MACE-MPA-0 (machine-learned potential) run on ZrTiO4 [Cmmm] finished: volume per atom = 12.0 Å^3/atom
PBEsol run on KNbH3 [Pm-3m], +2% biaxial strain in the (111) plane (remark: without LO-TO splitting) finished: top zone-centre optical mode = 1357 cm^-1
PET-MAD-S 1.6 (machine-learned potential) run on MgSiSb2 [R-3m] finished: volume per atom = 23.9 Å^3/atom
HSE06 run on Mg2HfGeO6 [R3], at 4 GPa finished: theoretical minimum direct band gap = 6.609 eV